DFT results

PET-OMat-S (machine-learned potential) run on HfPdAgCd in F-43m finished: frequency of the lowest Γ-point optical mode (negative values denote imaginary frequencies) = 87.79 cm-1
PET-OMat-S (machine-learned potential) run on Pd2Nb in C2/m finished: volume per atom = 16.0 Å³ per atom
r²SCAN run on Co3Ti2Lu in P4/mmm finished: lattice parameter a = 3.062 angstrom, lattice constant c = 9.381 angstrom, D_calc = 8.450 g/cm³, ⟨dNN⟩ = 2.608 angstrom, average nearest-neighbor distance around Lu (CN = 14) = 2.966 angstrom
r2SCAN+SOC run on WMoCSi in Pmm2 finished: calculated bandgap = 0.00 eV
GGA-PBEsol run on ZnRuTi2 in P4/mmm, [001] axis strained uniaxially by -1% finished: volume per atom = 14.5 Å³ per atom
r2SCAN+SOC run on Cu2Rh4Zr5Hf in I4mm, ε_biax = +4.5% in the (110) plane, all other strains zero finished: electronic density of states near the Fermi level (within about 0.4 eV) = 0.870 states/eV per atom, total energy per atom referenced to zero strain = 65.28 meV/atom, average in-plane stress (σxx + σyy)/2 (tensile > 0) = 12.06 GPa
HSE run on TiCu2Au2S4 in I-42m, at the lattice parameters of Ag2Cu2TiS4 finished: calculated direct band gap = 2.175 eV
r²SCAN run on AlGaLa in P63/mmc finished: C33 = 104.5 GPa, C44 = 54.72 GPa, Poisson's ratio (Voigt–Reuss–Hill average) = 0.188, longitudinal wave speed cL in a polycrystal = 5.187 km s⁻¹, polycrystalline shear wave velocity = 3.216 km s⁻¹, θD^el = 362.3 K
PET-MAD-S 1.6 (machine-learned potential) run on ZnRbSb in P63/mmc finished: E_f = -0.53 eV per atom
HISS run on Cr4MnCaSe8 in F-43m, [111] axis strained uniaxially by +0.5% finished: calculated bandgap = 1.62 eV
GGA-PBEsol run on MgCdSTe in Pmm2 finished: volume per atom = 28.3 Å³ per atom
r²SCAN run on AlHf2Zr3C2 in P3m1, at the lattice parameters of Zr3Ta2AlC2 finished: resistivity ρ at 300 K = 39.6 μΩ-cm